First-principles data

Within PBEsol, hexagonal In2Sb [P63/mmc] (on the lattice of In2Bi) (remark: doubtful) is found to have a near-Fermi-level density of states (DOS, window half-width ≈ 0.2 eV) of 0.379 states/eV per atom.
Within r2SCAN, CaZn3O4 [P-43m] is found to have an orientationally averaged effective hole mass (harmonic average) of 0.981 mₑ.
Within LDA, monoclinic LiAlTe2O8 [C2/m] is found to have a calculated E_gap of 1.37 eV.
Within r2SCAN, wurtzite gallium nitride [P63mc] (-1.2% uniaxial strain along [11-20]) is found to have a lattice parameter a of 3.189 Å, a lattice parameter c of 5.203 Å, a calculated density of 6.118 g cm⁻³, an average distance from each atom to its closest neighbor of 1.943 Å, a distance from gallium to the closest atom in its first coordination shell of 1.943 Å and a longest center-to-vertex distance in the Ga coordination polyhedron of 1.955 Å. Measurements on GaN (wurtzite, P63mc) find a = 3.189, c = 5.186 Å (single crystal, 5e+19 carriers per cm³, 298 K, platelets grown at high pressure, high free-electron concentration, X-ray diffraction). Measurements on unstrained GaN (P63mc) find a density of 6.15 g/cm³ (298 K).
Within r²SCAN+rVV10, monoclinic CaPbTeBr2 [P2/m] is found to have a calculated density of 5.271 g cm⁻³, an average distance from each atom to its closest neighbor of 2.977 Å, a lattice parameter a of 7.759 Å, a b lattice parameter of 4.430 Å, a lattice parameter c of 10.16 Å and a β (conventional cell) of 105.2 degrees.
orthorhombic Sb2Se3 [Pnma] (-1% biaxial strain in the (100) plane) was studied in r²SCAN+D3(BJ), where its lowest zone-centre optic mode frequency (negative when imaginary) equals 17.86 1/cm.
Within TPSS, Ir4As4TeSe3 [R3] (remark: doubtful: it includes the strain energy of another functional's geometry) is found to have a mixing enthalpy with respect to P213 IrAsTe and P213 IrAsSe of 18.68 meV per atom.
orthorhombic MgCdInBi [Pmmm] (-2.4% uniaxial strain along [001], other dimensions held) was studied in r2SCAN, where its lowest zone-centre optic mode frequency (negative when imaginary) equals -33.20 1/cm.
Within LDA, rhombohedral LuInB2O6 [R-3] is found to have an orientationally averaged effective hole mass (harmonic average) of 1.404 mₑ, a G_Hill of 72.89 GPa, a polycrystalline Young's modulus (Hill) of 192.2 GPa, a highest zone-center phonon frequency of the computed cell of 1256 1/cm, a Poisson's ratio (Voigt–Reuss–Hill average) of 0.318 and a longitudinal wave velocity of the polycrystalline aggregate of 6.515 km s⁻¹.
Within MS-B86bl, cubic LaYCu2 [Fm-3m] (remark: doubtful) is found to have a mean carrier speed at the Fermi energy of 3.902 10⁵ m/s.
Cu3Te2 [P4mm] (on the lattice of Ag3Te2) was studied in AM05 (remark: doubtful: a control may not isolate what it is meant to, or may not be quite as described), where its near-Fermi-level density of states (DOS, window half-width ≈ 0.2 eV) equals 0.469 states/eV per atom.
Within PET-MAD-S 1.6 (machine-learned potential), tetragonal In3PAs2 [I-4m2] is found to have a G_Hill of 25.74 GPa, a polycrystalline Young's modulus (Hill) of 67.36 GPa, an elastic stiffness c11 of 99.16 GPa, an elastic stiffness c12 of 28.31 GPa, an elastic stiffness c13 of 47.95 GPa and an elastic stiffness c33 of 80.41 GPa.